DFT results

HfGeS4 (Cmc21) / r2SCAN+rVV10 / electron affinity E_EA of the free-standing monolayer: 4.19 eV / overall nucleus-to-nucleus thickness of the 2D sheet: 6.63 angstrom / interlayer spacing in the crystal: 7.22 angstrom / minimum interatomic separation between neighbouring layers: 3.58 angstrom
CaHAsO4·2H2O (Cc, No. 9) / r2SCAN+rVV10 / electron affinity E_EA of the free-standing monolayer: 1.71 eV / overall nucleus-to-nucleus thickness of the 2D sheet: 7.30 angstrom / interlayer spacing in the crystal: 7.66 angstrom / minimum interatomic separation between neighbouring layers: 1.70 angstrom
K(H2S)(SH) (Cmc21, No. 36) / r2SCAN+rVV10 / electron affinity E_EA of the free-standing monolayer: 1.55 eV / overall nucleus-to-nucleus thickness of the 2D sheet: 5.72 angstrom / interlayer spacing in the crystal: 6.07 angstrom / minimum interatomic separation between neighbouring layers: 2.27 angstrom
Pt2GeO6 (C2/m, No. 12) / r2SCAN+rVV10 / electron affinity E_EA of the free-standing monolayer: 5.40 eV / overall nucleus-to-nucleus thickness of the 2D sheet: 1.93 angstrom / strain ε of the layer when freed from the bulk: -0.3 % / interlayer spacing in the crystal: 4.31 angstrom / minimum interatomic separation between neighbouring layers: 2.94 angstrom
bismuth disulfide (BiS2) (P21, No. 4) / r2SCAN+rVV10 / electron affinity E_EA of the free-standing monolayer: 3.32 eV / overall nucleus-to-nucleus thickness of the 2D sheet: 2.61 angstrom / interlayer spacing in the crystal: 5.08 angstrom / minimum interatomic separation between neighbouring layers: 3.04 angstrom
NaOsOCl4 (C2/m, No. 12) / r2SCAN+rVV10 / electron affinity E_EA of the free-standing monolayer: 6.37 eV / overall nucleus-to-nucleus thickness of the 2D sheet: 3.26 angstrom / interlayer spacing in the crystal: 5.83 angstrom / minimum interatomic separation between neighbouring layers: 3.53 angstrom
Na2Hf(OH)6 (R-3, No. 148) / r2SCAN+rVV10 / electron affinity E_EA of the free-standing monolayer: 0.96 eV / overall nucleus-to-nucleus thickness of the 2D sheet: 3.82 angstrom / strain ε of the layer when freed from the bulk: -0.7 % / interlayer spacing in the crystal: 4.67 angstrom / minimum interatomic separation between neighbouring layers: 2.07 angstrom
titanium disulphide (TiS2) (R-3m, No. 166) / r2SCAN+rVV10 / electron affinity E_EA of the free-standing monolayer: 5.79 eV / overall nucleus-to-nucleus thickness of the 2D sheet: 2.81 angstrom / strain ε of the layer when freed from the bulk: 0.0 % / interlayer spacing in the crystal: 5.84 angstrom / minimum interatomic separation between neighbouring layers: 3.53 angstrom
Sn2Cl3F (C2/m, No. 12) / r2SCAN+rVV10 / electron affinity E_EA of the free-standing monolayer: 4.03 eV / overall nucleus-to-nucleus thickness of the 2D sheet: 9.86 angstrom / interlayer spacing in the crystal: 9.73 angstrom / minimum interatomic separation between neighbouring layers: 3.35 angstrom